Simulation summary

| compound | symmetry | system | theory | remark | result |
|---|---|---|---|---|---|
| h-BN | P63/mmc | Al on B's site next to B on N's site, at the measured lattice, charge +3, spin 1/2, about Cs symmetry | HSE06 | - | net unpaired spin on all aluminum atoms combined 0.11 electrons; net unpaired spin on all boron atoms combined 0.68 electrons; net unpaired spin on all nitrogen atoms combined 0.21 electrons |
| amorphous In2O3 | - | In atom (bonded to 5 O; 2.90 Å from the defect) at interstitial H (charge -1; as H on metal; nearest metals In at 1.9 Å, In at 2.0 Å, In at 2.9 Å, In at 3.3 Å and In at 3.4 Å) | r2SCAN | not checked against measurements; a learned potential made the glass; the structure isn't a minimum in HSE06; usually not the lowest form at this charge; without the cell's charged background, about 0.2 eV higher per unit of positive charge; with the core hole its sign may differ | initial-state In 1s binding energy relative to the average for indium in the defect-free film 0.24 eV; change in the atom's initial-state In 1s binding energy on introducing the defect -0.02 eV |
| YAG (Al5Y3O12) | - | silver interstitial defect, growth conditions chosen to minimise the dopant's formation energy, Ag chemical potential 0 eV referenced to the element | r2SCAN with HSE06 band edges | a lower state may be missing; not checked against measurements | formation energy in the +2 charge state with the Fermi level at the valence band maximum 1.03 eV; formation energy in the +1 charge state with the Fermi level at the valence band maximum 2.61 eV; formation energy in the 0 charge state with the Fermi level at the valence band maximum 8.63 eV; formation energy for EF in the middle of the band gap 5.73 eV |
| GaN | - | calcium substitutional on gallium, charge +1, spin 1, about Cs symmetry, nucleus: Ga with 4 N at 1.93 to 1.95 Å, 4.68 Å from the atom with the most spin, mean of 2 alike | HSE06 | the sign means little, as η is near 1 | ⁶⁹Ga quadrupolar coupling constant CQ 5.24 MHz; ηQ 1 |
| In-Zn-O in the amorphous phase (In:Zn at. ratio 1:2) | - | O atom (bonded to 1 In and 3 Zn; 3.06 Å from the defect) at an O vacancy holding two H (charge 0; as two H on metals; the missing O was bonded to 1 In and 3 Zn; nearest metals Zn at 1.9 Å, Zn at 2.0 Å, In at 2.1 Å, Zn at 2.7 Å and Zn at 2.9 Å) | r2SCAN | such values missed their lab check; a learned potential made the glass | ¹⁷O quadrupole coupling constant (C_Q) 1.48 MHz; asymmetry parameter η of the electric field gradient tensor 0.58 |
| β-Ga2O3 (C2/m) with Mn on 8.33% of the Ga sites (3.2×10²¹ cm⁻³) | - | periodic array of neutral dopants, site beside 6 O, at the undoped r2SCAN lattice, site symmetry m, no spin-orbit coupling | r2SCAN | not checked against measurements; another form is close in energy, and other methods may prefer it | Ē(Mn d, majority spin, VB) − E_VBM -0.20 eV; bottom of the majority-spin Mn d level in the valence band (above the valence band edge) -0.51 eV; highest energy of the majority-spin Mn d-derived level in the valence band, above the VBM 0.13 eV; filling of the majority-spin Mn d level in the valence band 100 %; share on Mn of the majority-spin Mn d level in the valence band 36 % |
| OH⁻-mediated Si–N bond breaking in the Si(OH)3-NH2 cluster model of silicon nitride in water | - | plus 2 explicit H2O, etchant conc. 1 M, proceeding associatively | ωB97M-V/SMD//B3LYP-D4 | this method missed its lab check | ΔG of the reactant complex vs. separated reactants (25 °C) -5.5 kJ/mol; activation free energy from the separated reactants to the first transition state (Si–O bond formation) at 25 °C 38.8 kJ/mol; relative free energy ΔG of the adduct IM1 at 25 °C (separated reactants taken as zero) 7.7 kJ/mol; TS2 free energy referenced to the free reactants (H-transfer step, T = 25 °C) 22.8 kJ/mol; Gibbs free energy change from the separated reactants to the second intermediate, an adduct, at 25 °C -1.0 kJ/mol; free energy of the H-transfer transition state TS3 relative to the isolated reactants at 25 °C 2.1 kJ/mol |
| bare NiSi(010), in the setting Pnma, whose b is the shortest axis | - | C atom (bonded to 2 H, O and C; one of 4 alike) of intact adsorbed Si(OEt)4, coverage 0.44 per nm² | r2SCAN on r2SCAN+rVV10 geometries | the thin slab distorts; the surface is metastable, as it has a lower form | ground-state partial charge on C from Bader analysis 0.46 e; final-state partial charge on C from Bader analysis, including the charge of the core hole -0.63 e; core-hole-induced increase in the adsorbate's Bader electron count (overestimates CT) 0.37; max–min spread in initial-state C 1s chemical shifts among like atoms 0.46 eV |
| SiC | F-43m | in uniaxial strain normal to (100), lateral lattice held | r2SCAN | - | lowest vibrational frequency of a small supercell strained 21% in tension (rigid translations removed, imaginary shown as negative) 7.43 THz; lowest vibrational frequency of a small supercell strained 30% in tension (rigid translations removed, imaginary shown as negative) 5.34 THz |
| hydroxylated monoclinic HfO2(-111), with 2.3 terminal OH and 2.3 bridging OH per nm² | - | reaction O-H* + Si2H6 → O-SiH3* + SiH4 (first ligand exchange), 1.31 nm² cell | transition-state theory on rev-vdW-DF2//r2SCAN+rVV10 | r2SCAN+rVV10 missed its lab check on barriers | log_10 r for barrier crossing from the gas phase (r in s⁻¹ per unoccupied site, p = 1 Torr, T = 100 °C) -2.0; log_10 r for barrier crossing from the gas phase (r in s⁻¹ per unoccupied site, p = 1 Torr, T = 200 °C) -1.5; log_10 r for barrier crossing from the gas phase (r in s⁻¹ per unoccupied site, p = 1 Torr, T = 300 °C) -1.1; log_10 r for barrier crossing from the gas phase (r in s⁻¹ per unoccupied site, p = 1 Torr, T = 400 °C) -0.8; log10 of the rate constant (s⁻¹) for reaction from the adsorbed state at 100 °C 1.5; log10 of the rate constant (s⁻¹) for reaction from the adsorbed state at 200 °C 3.7 |
| non-crystalline In–Ga–Zn oxide with [In]:[Ga]:[Zn] = 3:1:1 | - | O atom (bonded to 3 In at 2.07 to 2.17 Å), defect-free quenched configuration #8 | r2SCAN with semicore states | such values missed their lab check; a learned potential made the glass | ¹⁷O quadrupole coupling constant (C_Q) 4.24 MHz |
| hexagonal GeO2 | - | silicon substitutional on germanium next to a fluorine substitutional on oxygen, q = +1 | r2SCAN | such values missed their lab check | initial-state ΔBE(Ge 2p) vs. defect-free crystal (single atom at r = 4.3 Å from defect center) 0.39 eV; initial-state ΔBE(O 1s) vs. defect-free crystal (single atom at r = 5.1 Å from defect center) 0.82 eV; initial-state ΔBE(Ge 2p) vs. defect-free crystal (single atom at r = 5.2 Å from defect center) 0.40 eV; initial-state ΔBE(Ge 2p) vs. defect-free crystal (single atom at r = 5.3 Å from defect center) 1.14 eV; initial-state ΔBE(Ge 2p) vs. defect-free crystal (single atom at r = 5.4 Å from defect center) 1.19 eV |
| m-ZrO2 | - | selenium substitutional on oxygen, O site with 4 Zr ligands, mean bond length 2.21 Å, net spin moment 0 μB when the charge is +6 and 1 μB when it is +5, metastable geometry at charge +6 | DD-r2SCAN | it has rearranged away from the named sites; one charge is never the lowest (negative U); an unsure charge correction; the host also self-traps holes; such values missed their lab check | vertical excitation energy from the VBM to the defect level, initial charge state +6 4.36 eV |
| Al2Au | Fm-3m, no. 225 | vacancy-mediated scandium diffusion, Al-site substitutional–vacancy pair, vacancy also on the Al site | PBEsol on r2SCAN geometries | not checked against measurements; activation energies built on it missed their lab check | 3D migration barrier 0.96 eV; highest transition-state energy among the impurity hops, referenced to the ground-state impurity–vacancy complex 0.42 eV |
| hydroxylated anatase TiO2(001), with 4.7 terminal OH per nm² | - | C atom (bonded to 2 H, N and C; one of 2 alike) of intact adsorbed trimethyl(pyrrolidino)silane, coverage 0.78 per nm² | r2SCAN ΔSCF on r2SCAN+rVV10 geometries | not checked against measurements; the real surface's full reconstruction is left out; at best metastable, as a reacted form is lower | core-level C 1s binding-energy shift (relative to C bonded to 2 H, N and C in gaseous SiMe3(NC4H8)) -0.54 eV; initial-state part of the C 1s shift (relative to C bonded to 2 H, N and C in gaseous SiMe3(NC4H8)) 0.81 eV; final-state (screening) part of the C 1s shift (relative to C bonded to 2 H, N and C in gaseous SiMe3(NC4H8)) -1.35 eV |
| α-Al2O3 | R-3c, no. 167 | hydrogen interstitial defect next to a zinc substitutional on aluminum, spin-1/2 center with charge +1 and roughly C1 symmetry | HSE06 | - | net unpaired spin on all aluminum atoms combined -0.02 electrons; net unpaired spin on all hydrogen atoms combined 0.00 electrons; net unpaired spin on all oxygen atoms combined 1.01 electrons; net unpaired spin on all zinc atoms combined 0.01 electrons |
| cubic Y2O3 | - | nitrogen substitutional on oxygen next to an aluminum substitutional on yttrium, charge +3, on the Y site with 6 O at 2.25 to 2.33 Å, atom: N with 2 O at 1.48 to 1.51 Å, 1 Al at 1.91 Å and 2 Y at 2.65 to 2.88 Å, part of the defect | r2SCAN ΔSCF | such values missed their lab check | N 1s binding energy minus that of nitrogen substituting for oxygen in charge state -1 7.55 eV; initial-state N 1s binding-energy shift with respect to the N_O defect with charge -1 6.67 eV; N 1s XPS shift due to final-state effects (referenced to nitrogen substituting for oxygen in the -1 charge state) 0.88 eV |
| bare β-Si3N4(0001) | - | surface Si atom (bonded to H and 3 N; 0.3 Å below the adsorbate-free surface's top heavy atom) beside reacted SiH2(NEt2)2 (split into C8H21N2Si (on N and Si) and H (on Si)), coverage 0.67 per nm² | r2SCAN+rVV10 | the surface is metastable, as it has a lower form; other products may be lower | d(Si–H) 1.46 angstrom; length of the shortest silicon–nitrogen bond 1.71 angstrom; length of the longest silicon–nitrogen bond 1.77 angstrom |
| a-SiO2 surface model carrying 1.4 free OH per square nanometre | - | one impact of a neutral 25 eV Kr atom, incidence along the surface normal, lateral distance 0.34 Å to the O atom 0.6 Å below the top and 1.46 Å to the Si atom 1.2 Å below the top, slab temperature 0 K, at peak projectile force | r2SCAN molecular dynamics | one trajectory, not a mean; a learned potential made the glass | force F exerted on the projectile 16.3 eV/Å; projectile–nearest O distance 1.90 angstrom; height of the topmost host atom minus that of the projectile -0.85 angstrom |
| ZrHfO4 | Pc, no. 7 | lanthanum substitutional on hafnium next to a fluorine substitutional on oxygen, polar orthorhombic phase, Hf and Zr in alternate (001) planes, charge +1, spin 1/2, on the O site with 1 Hf and 2 Zr at a mean 2.11 Å, about C1 symmetry, nucleus: Zr with 7 O at 2.02 to 2.29 Å, 4.02 Å from the atom with the most spin | HSE06 | a lower, rearranged state exists | ⁹¹Zr quadrupole coupling constant CQ 24.2 MHz; ηQ 0.42; local spin population from Voronoi analysis 0.008 electrons; s contribution to the site's PAW-sphere spin magnetisation 0.002 electrons; p-orbital spin population in the atom's PAW sphere 0.003 electrons; integrated d spin density inside the atomic PAW sphere 0.002 electrons |
| Sb atom dissolved interstitially in amorphous W2C | - | inserted into the largest voids, then relaxed, average over sites | r2SCAN | not checked against measurements; a learned potential made the glass; an estimate, as the glass settled further at some sites | formation energy in the Sb-rich limit (bulk Sb reference) 2.70 eV |
| WC | P-6m2, no. 187 | vacancy-mediated osmium diffusion, at a C lattice site with a paired C vacancy, rich limits bounded by the pure elements or by spontaneously forming vacancies, no competing compounds included | optB86b-vdW on r2SCAN geometries | the same calculation in r2SCAN missed its lab check; an upper bound; diffusion in real samples may be far faster | diffusion activation energy at the equilibrium vacancy concentration under W-rich conditions 4.41 eV; diffusion activation energy at the equilibrium vacancy concentration under C-rich conditions 4.90 eV |
| interstitial H in amorphous InGaZnO4 of low density (4.75 g/cm³) | - | 168-atom sample no. 6 | HSE06 + transition-state theory with r2SCAN prefactors | a learned potential made the glass; the activation energy is too high, to judge by measurements | lg(D / cm² s⁻¹) at 100 °C for q = +1 -20.1; lg(D / cm² s⁻¹) at 200 °C for q = +1 -16.3; lg(D / cm² s⁻¹) at 300 °C for q = +1 -13.7 |
| vacancy-compensated N-doped Hf0.5Zr0.5O2 (monoclinic, P21/c) with 3.12% N on anion sites and 1.56% vacancies on O sites | - | Hf16Zr16O61N2 SQS supercell, one configuration, matched to the polar phase's (001) plane at -2% biaxial strain, own lowest-energy orientation | HSE06 on r2SCAN+rVV10 geometries | not checked against measurements | shift of the highest occupied level from its position in the polar Pca2_1 film, using anion alignment 0.04 eV; conduction-band offset relative to the polar Pca21 film (anion-aligned) 0.19 eV |